Simulation summary

1. an isolated pair of neutral Se atoms, lowest electronic state found, relative to the separate atoms: scalar-relativistic PBE0 (remark: not checked against measurements) pair potential V(r) at r = 2 Å -3.305 eV
2. aluminum nitride AlN, As at the Al position (As_{Al}): r2SCAN number of unpaired electrons per defect of charge +2 0.0, number of unpaired electrons per defect of charge 0 0.0, number of unpaired electrons per defect of charge -1 1, number of unpaired electrons per defect of charge -2 0.0, m_loc(As), q = -1, PAW-sphere projection 0.28 μ_B
3. cubic Y2O3, Ga at the Y position (Ga_{Y}), lattice site of multiplicity 8 and Wyckoff letter a, bonded to 6 O, bond lengths averaging 2.28 Å: r2SCAN number of unpaired electrons per defect of charge +3 1, number of unpaired electrons per defect of charge +2 0.0, number of unpaired electrons per defect of charge +1 1, number of unpaired electrons per defect of charge 0 0.0, number of unpaired electrons per defect of charge -2 0.0
4. bixbyite In2O3 in Ia-3, no. 206, Hf at the In position (Hf_{In}), at the 24d position, 6 × O at ⟨d⟩ = 2.19 Å: HSE06 d_min(Hf–O), q = +1 2.06 Å, Hf off-site displacement, q = +1 0.00 Å
5. Ruddlesden-Popper Sr3Ti2O7 with 1 Al for Ti and 1 Nb for Ti in 2 formula units, lowest arrangement found, stress-free, space group Amm2, the ideal Ruddlesden-Popper cell's axes a ≤ b: LDA (remark: the same calculation in PBEsol on the r2SCAN+rVV10 structure missed its lab check) clamped-ion permittivity ε_∞,a 5.01, high-frequency dielectric constant along b 5.01, ε_∞ (E ∥ c) 4.79
6. perovskite CaGeO3, stress-free, space group Pnma, pseudocubic axes a ≤ b ≤ c: PBEsol on r2SCAN+rVV10 geometries (remark: this method missed its lab check) clamped-ion permittivity ε_∞,a 4.46, high-frequency dielectric constant along b 4.49, ε_∞ (E ∥ c) 4.49
7. hydrogen-terminated Si(111) surface, reaction AsH3(g) + H* → AsH2* + H2(g) (exchange with a surface group; the two bonds swap partners) at a surface Si atom, slab area 1.15 nm² per cell: r2SCAN+rVV10 As–Si interatomic distance for the new bond in the product structure 2.39 Å
8. nickel silicide NiSi in Pnma, no. 62, interstitial H diffusion, fastest diffusion direction [010], 1 bar H2, dilute limit assumed, tunneling and compound formation neglected: PBEsol + harmonic transition-state theory on rescaled r2SCAN geometries and vibrations (remark: not checked against measurements) log₁₀ of the permeability Φ (atoms m⁻¹ s⁻¹) at 100 °C 3.4, log₁₀ of the permeability Φ (atoms m⁻¹ s⁻¹) at 400 °C 10.4, log₁₀ of the permeability Φ (atoms m⁻¹ s⁻¹) at 800 °C 13.8
9. P63mc GaN containing 2.7×10²¹ cm⁻³ of Sn_Ga substitutional defects (6.25% of Ga sites), neutral dopants in a periodic supercell, undoped r2SCAN lattice parameters, without SOC: r2SCAN (remark: not checked against measurements) E_F − E_CBM of the pure host at equal electron concentration with a homogeneous compensating background charge 1.897 eV
10. gaseous MoMe2⁺, quartet, cation of: dimethylmolybdenum: ωB97X-D3(BJ) ZPE correction 1.868 eV
11. gas-phase oxidative addition Ir(EtCp) + SiH2Cl2 → Ir(SiH2Cl)(EtCp)Cl: PW6B95-D3(BJ)//ωB97X-D3(BJ) (remark: the same calculation in ωB97M-V missed its lab check on transition metals' reaction enthalpies; strong spin-orbit coupling is left out) Δ_rH(298 K) -325.0 kJ/mol
12. amorphous InGaZnO4 cooled from the melt at 270 K/ps, Ga atom (bonded to 6 O; 3.53 Å from the defect) at an O vacancy holding one H (charge -1; as H on metal; the missing O was bonded to 2 In and 2 Zn; nearest metals Zn at 1.7 Å, Zn at 1.9 Å, In at 2.7 Å, In at 2.7 Å and Ga at 3.2 Å): r2SCAN (remark: such values missed their lab check; a learned potential made the glass; metals trap two of the electrons, and in HSE06 such forms are almost never as stable as charge +1; includes a lasting rearrangement of the glass; the sign means little, as η is near 1) ⁷¹Ga quadrupolar coupling constant C_Q 4.2 MHz, asymmetry parameter η of the electric field gradient tensor 0.95
13. two-atom system of uncharged Ru and La in free space, pair energy minus the sum of the isolated-atom energies, lowest state found: scalar-relativistic r2SCAN (remark: not checked against measurements; r2SCAN's free La atom has a configuration that isn't the lowest in CCSD(T)) pair potential V(r) at r = 1.1 Å 152.4 eV, pair potential V(r) at r = 1.2 Å 90.72 eV, pair potential V(r) at r = 1.3 Å 52.68 eV, pair potential V(r) at r = 1.4 Å 29.09 eV, pair potential V(r) at r = 1.5 Å 14.41 eV, pair potential V(r) at r = 1.6 Å 5.332 eV
14. Ge, substitutional P (P_{Ge}), most stable geometry for each charge state: r2SCAN triply degenerate eigenvalue of the elastic dipole tensor (q = +1, E_F = E_v, > 0 for dilatation of the crystal) -1.3 eV
15. polar orthorhombic Hf0.5Zr0.5O2 (space group 29) with cation-site Y at 6.25% and compensating O vacancies on 1.56% of the O sublattice, zero stress, single Hf15Zr15Y2O63 SQS cell, homogeneous polarization switching with polar and spacer layers interchanged: LDA (remark: the same calculation in r2SCAN+rVV10 missed its lab check; real films switch at far lower fields) E_c (intrinsic, max. path slope, forward) 9.9 MV/cm, backward intrinsic coercive field (maximum-slope estimate from the switching path) 8.2 MV/cm
16. gas-phase unimolecular decomposition of the OsO3 cation to OsO2 + O⁺: ωB97M-V//ωB97X-D3(BJ) (remark: not checked against measurements) dissociation energy at 0 K 8.40 eV
17. tetragonal ZrO2 (P42/nmc) with cation sites 6.25% occupied by Y and O sites 1.56% vacant for compensation and 1.56% vacant uncompensated, stress-free, Zr30Y2O62 SQS supercell, one configuration: PBEsol (remark: the same calculation in r2SCAN+rVV10 missed its lab check) energy above the polar orthorhombic phase (Pca2_1) -9.0 meV per formula unit
18. non-crystalline Al2O3 with 7.2 surface OH groups per square nanometer, reaction O-H* + MoCl5 → O-MoCl4* + HCl at a full inhibitor layer of acetic acid (bound by AcOH + OH* → C2H3O2* + H2O; 5.4 per nm²), 1.11 nm² surface unit cell, gas-phase pressure of 10 Pa: transition-state theory on rev-vdW-DF2//r2SCAN+rVV10 (remark: not checked against measurements; a higher saddle may lie on the way; a product has no bond to the surface, and might desorb; a surface atom is drawn up, over an unknown barrier; an unconfirmed saddle; one patch of a glass that a learned potential made; other bonds change too; the reference layer relaxed to a lower form; the slab has a lower form; with estimated vibrations) log10(r_net / s⁻¹) per site at 250 °C, competing reactions neglected -20.1, log10(r_net / s⁻¹) per site at 400 °C, competing reactions neglected -16.2, log10(r_net / s⁻¹) per site at 550 °C, competing reactions neglected -13.7
19. the gas-phase dissociation WO2Me → WO2 + CH3: B2GP-PLYP-D3(BJ)//ωB97X-D3(BJ) (remark: not checked against measurements) dissociation energy at 0 K 3.39 eV
20. pristine Ru(0001) against a methylated amorphous SiO2 model of SiOCH bearing 2.8 Si-CH3 and 1.4 OH groups per nm², initial uptake of bis(acetylacetonato)dicarbonylruthenium with no inhibitor, p_precursor = 10 Pa: transition-state theory on rev-vdW-DF2//r2SCAN+rVV10 (no better than guessing on published processes) (remark: this method missed its lab check on sticking probabilities; first steps on ideal surfaces, not a film's selectivity; one patch of a glass that a learned potential made; the slab may have a lower form; this approach missed its lab check on selectivity; uptake on Ru(0001) may be too high) log10 of the uptake selectivity for Ru(0001) over SiOCH (ratio of rates) at 150 °C 12.4, log10 of the uptake selectivity for Ru(0001) over SiOCH (ratio of rates) at 250 °C 11.4, log10 of the uptake selectivity for Ru(0001) over SiOCH (ratio of rates) at 350 °C 10.7
21. monoclinic HfO2, Ta in an interstitial position (Ta_{i}), total spin moment of 0 μB in the +5 charge state and 1 μB in the +4 charge state: DD-r2SCAN (remark: the same atoms are lower as another defect; an unsure charge correction) generalized coordinate change ΔQ, charge states +5/+4 2.13 amu^½ Å, largest atomic displacement between the +5 and +4 charge states 0.10 Å
22. amorphous InGaZnO_x (In/Ga/Zn molar ratio 3/1/1), O atom (neighbours Ga at 1.94 Å (which has 4 O), In at 2.07 Å (5 O), In at 2.24 Å (5 O), In at 2.39 Å (6 O); 2.27 Å from the defect) at an O vacancy holding one H (charge +1; as H on metal; the missing O was bonded to 2 In and 1 Ga; nearest metals Ga at 1.6 Å, In at 2.2 Å, In at 2.6 Å, In at 3.2 Å and In at 3.6 Å): r2SCAN ΔSCF (remark: not checked against measurements; a learned potential made the glass; without the cell's charged background, about 0.2 eV higher per unit of positive charge) ΔBE(O 1s) relative to the O mean in the defect-free film 0.81 eV
23. the reaction Mo(CH2CHCHCH2)2* + O* → Mo(CH2CHCHCH2)* + CH2CHCH(CH2)O* on Mo(110): RPBE//rev-vdW-DF2 (remark: a lower path, on which other bonds change too, may exist; the barrier may be too low, as DFT didn't follow the whole path; the barrier may be far too high, as the path may not begin at the reactant's lowest pose) E_TS − E_IS, with the reactants adsorbed separately as the initial state 2.69 eV
24. HCl on the bare cobalt (0001) surface, molecular adsorbate, areal density 1.19 nm⁻²: RPBE (remark: the same calculation in r2SCAN+rVV10 missed its lab check; at best metastable, as a reacted form is lower in r2SCAN+rVV10) adsorbate binding energy E_b (more negative = stronger binding) -0.03 eV
25. the reaction SiH3SiH2SiH2* → SiH3SiH2* + SiH2* on Si-terminated tetragonal WSi2(112): r2SCAN+rVV10//rev-vdW-DF2 (remark: the same calculation in rev-vdW-DF2 missed its lab check) energy barrier for the surface reaction from the adsorbed initial state 0.68 eV
26. Ti at the (10-11)[1-210] symmetric tilt grain boundary in hcp Ru, substitutional at Ru site, 1.52 solute atoms/nm²: PBEsol + Landauer transport (remark: the same calculation in r2SCAN missed its lab check on pure metals' clean boundaries; may not be converged) solute-induced increase in specific grain boundary resistance 0.1 fΩ m², ASR (area-specific resistance) 0.383 fΩ m², mean electron reflectivity 38.3 %, specific Landauer conductance (per unit area) 0.9984 ×10¹⁵ S/m²
27. amorphous indium zinc oxide (In:Zn = 1:1 in atomic ratio) with interstitial oxygen, at a site where it rests at charge 0 as a peroxide ion, with O bonded to Zn at 2.04 Å, In at 2.21 Å, Zn at 2.27 Å, and O bonded to Zn at 2.07 Å, In at 2.17 Å, Zn at 2.28 Å, Fermi level at the conduction band minimum, against ½O2: DD-PBE0 (remark: a learned potential made the glass; not checked against measurements, and a related check on crystals missed; one site in one model) formation energy in charge state 0 0.65 eV, formation energy in charge state -2 -0.90 eV
28. Cl-covered Nb(110) (4.9 Cl atoms per nm² on the terrace), etch step *NbCl2 + *Cl → NbCl3(g) (the Nb is an adatom, and takes Cl from the terrace), 1.23 nm^2 surface supercell: RPBE//r2SCAN+rVV10 (remark: not checked against measurements) ΔE_rxn before desorption of the products 0.20 eV
29. gas-phase reaction Ti(NEt2)4 + HF → TiF(NEt2)3 + HNEt2: PBE0-D3(BJ) (remark: not checked against measurements; the reactants first form a complex; the barrier from the reactants' complex may be much higher) single-step enthalpy barrier at 298 K from separated reactants -44.4 kJ/mol, ΔS^‡ of the elementary step at 298 K and 1 bar, vs. separated reactants -170 J/(mol K)
30. two-atom system of uncharged V and Cd in free space, lab energies for Cd on stationary V, classical scattering off the repulsive wall of the lowest electronic state found: scalar-relativistic r2SCAN (remark: not checked against measurements) S_n at 321 eV 591 eV Å², S_n at 962 eV 1070 eV Å², S_n at 3207 eV 1930 eV Å², S_n at 9620 eV 3010 eV Å²
31. L10 PtZn: r2SCAN (remark: not checked against measurements) open-sheet share of the Fermi surface area 48 %, fraction of the total Fermi surface area in closed hole pockets 52 %
32. near-interface Si dangling bond with one Ge and two Si back-bonds under HfO2/SiO2 on Si-strained Si0.5Ge0.5(001), 0.5 Å into the Si0.5Ge0.5 from interface 1, the upper (001) face of Si0.5Ge0.5 against SiO2, total charge 0, reaction: Si• + H2 → Si-H + H: RPBE + transition-state theory with a kT/h prefactor (remark: one path at one site in one model; the bonds that change differ from those named; the released atom ends up bonded, not free; the same calculation in HSE06 missed its lab check) log10 of the ZPE-corrected forward rate constant in s⁻¹ at 125 °C -3.1, log10 of the ZPE-corrected forward rate constant in s⁻¹ at 400 °C 3.7, log10(k_reverse [s⁻¹]) at 125 °C, incl. ZPE -0.5, log10(k_reverse [s⁻¹]) at 400 °C, incl. ZPE 5.2